DFT results

| crystal | space group | theory | result |
|---|---|---|---|
| La$_2$NdTe$_3$ | No. 189 | DFT-r2SCAN | density 6.52 g/cm³; energy above competing phases 69 meV/atom; states at Fermi level 0.37 per eV per atom |
| Zn$_2$Ge$_5$N$_8$ | No. 36 | DFT-r2SCAN | shear modulus 94 GPa; Young's modulus 237 GPa |
| KAgV$_2$Te$_2$O$_{12}$ | No. 9 | r2SCAN+U | net moment 0.00 μB per atom |
| ScHfTiB$_6$ | No. 187 | r2SCAN+rVV10 | volume 9.4 Å³ per atom |